La2CuSi (lanthanum copper silicide) (R3m), (11-20) face, 6.3 Å film by r2SCAN => specific surface energy 1.0 J m⁻²
intermetallic Pt2Ni3Al5 (1 0 1) surface (P4/mmm), 11.6 Å film by HSE06 (remark: doubtful: it includes the strain energy of another functional's geometry) => specific surface energy 2.2 J m⁻²
K4InBr5 (potassium indium bromide) (I4/m), (0 0 1) face, 13.1 Å film by WC (remark: doubtful: it includes the strain energy of another functional's geometry) => specific surface energy 0.1 J m⁻²
ordered Ba0.25Sr0.75S (1 1 0) surface (P4/mmm), 9.1 Å film by r2SCAN+D3(BJ) => specific surface energy 0.5 J m⁻²
intermetallic Mg2Y3In (1 1 0) surface (P4/mmm), 8.0 Å film by HSE06 (remark: doubtful: it includes the strain energy of another functional's geometry) => specific surface energy 1.0 J m⁻²
rutile WO2 (1 0 1) surface, 7.1 Å film by HSE06 (remark: doubtful: it includes the strain energy of another functional's geometry) => specific surface energy 1.5 J m⁻²
Ti4RuAlN2 (P-6m2), (11-20) surface, 5.9 Å film by PET-OMAD-S (machine-learned potential) => specific surface energy 2.5 J m⁻²
intermetallic Au2SnBi (0 0 1) surface (Pmmn), 7.8 Å film by r2SCAN => specific surface energy 0.4 J m⁻²
ordered Cd0.8Zn0.2Se (11-20) surface (R3m), 4.2 Å film by r2SCAN+D3(BJ) (remark: doubtful: it includes the strain energy of another functional's geometry) => specific surface energy 0.4 J m⁻²
intermetallic NiCu5Al6 (0 1 0) surface (Cmmm), 6.2 Å film by r2SCAN => specific surface energy 1.0 J m⁻²
BaSr8Ca4 (I4/m), (100) surface, 22.1 Å film by r2SCAN => specific surface energy 0.5 J m⁻²
full-Heusler Pd2MgSb (1 1 0) surface, 4.6 Å film by WC (remark: doubtful: it includes the strain energy of another functional's geometry) => specific surface energy 0.8 J m⁻²
Ir2Si (iridium silicide) (Pnma), (0 0 1) face, 3.8 Å film by PBEsol => specific surface energy 2.5 J m⁻²
intermetallic Y5RhPd4 (1 1 0) surface (P4/mmm), 9.8 Å film by PET-OMat-S (machine-learned potential) => specific surface energy 0.9 J m⁻²
RuSn (Pm-3m), (110) surface, 18.1 Å film by PET-MAD-S 1.6+D3(BJ) (machine-learned potential) => specific surface energy 1.6 J m⁻²
Al2Ga2NP3 (11-20) surface (R3m), 5.5 Å film by r2SCAN => specific surface energy 0.8 J m⁻²
SnWS3Se (1 1 0) surface (Imm2), 15.3 Å film by r2SCAN+SOC => specific surface energy 0.3 J m⁻²
ordered Cs0.5Li0.5CuBr2 (1 0 0) surface (I222), 9.8 Å film by PET-OMat-S+D3(BJ) (machine-learned potential) => specific surface energy 0.4 J m⁻²
TaRh6Pt5 (Cmmm), (010) surface, 11.6 Å film by HSE06 (remark: doubtful: it includes the strain energy of another functional's geometry) => specific surface energy 2.2 J m⁻²
RbCO2 (Pbam), (010) surface, 5.6 Å film by HSE06 (remark: doubtful: it includes the strain energy of another functional's geometry) => specific surface energy 1.6 J m⁻²
K2PtH4 (P42/mnm), (100) surface, 11.1 Å film by LDA (remark: doubtful: it includes the strain energy of another functional's geometry) => specific surface energy 0.3 J m⁻²
intermetallic Nb6Cu7 (10-11) surface (R-3m), 12.6 Å film by r2SCAN => specific surface energy 2.3 J m⁻²
intermetallic TaMo8 (1 1 0) surface (I4/mmm), 6.7 Å film by HSE06 (remark: doubtful: it includes the strain energy of another functional's geometry) => specific surface energy 3.4 J m⁻²
Ru4FeGa5 (P4/mmm), (110) surface, 6.3 Å film by HSE06 (remark: doubtful: it includes the strain energy of another functional's geometry) => specific surface energy 1.7 J m⁻²
intermetallic MgAu2Ga (10-10) surface (P6_3/mmc), 3.8 Å film by vdW-DF-cx (remark: doubtful: it includes the strain energy of another functional's geometry) => specific surface energy 1.5 J m⁻²
intermetallic TaIr3 (0001) surface (R-3m), 17.8 Å film by HSE06 (remark: doubtful: it includes the strain energy of another functional's geometry) => specific surface energy 3.0 J m⁻²
ZrTa2C (zirconium tantalum carbide) (Cmmm), (1 0 0) face, 9.6 Å film by PBEsol => specific surface energy 2.4 J m⁻²
Rb2CuAuCl6 (rubidium copper gold chloride) (I4/mmm), (1 0 0) face, 7.0 Å film by PET-OMat-S (machine-learned potential) => specific surface energy 0.1 J m⁻²
Ti5Pt4Pd (P4/mmm), (110) surface, 5.9 Å film by PBEsol => specific surface energy 2.3 J m⁻²
intermetallic Zn7Al (1 0 0) surface (I4/mmm), 3.9 Å film by r2SCAN => specific surface energy 1.0 J m⁻²
intermetallic Hf2Ni4ZnAl (10-10) surface (P-3m1), 10.5 Å film by PET-OMat-S (machine-learned potential) => specific surface energy 2.3 J m⁻²
intermetallic VNi2Al (1 1 0) surface (P4/mmm), 3.7 Å film by r2SCAN (remark: doubtful: it includes the strain energy of another functional's geometry) => specific surface energy 2.1 J m⁻²